DFT results

When InGa2AlAs4 (No. 25) (-0.8% biaxial strain in the (001) plane) is calculated with PET-OMAD-S (machine-learned potential) (remark: without LO-TO splitting), the maximum zone-center phonon frequency (no LO-TO splitting) is 364 cm^-1. We ran HSE12s on Ga2AlAs3 (No. 156) (at 2 GPa) and found that its computed band gap is 2.0 eV. When B7N6Sb (R3m) is calculated with HSE06, the computed band gap is 0.0 eV. We ran HSEsol on VAu5 (No. 10) and found that its average volume per atom is 17 Å³ per atom.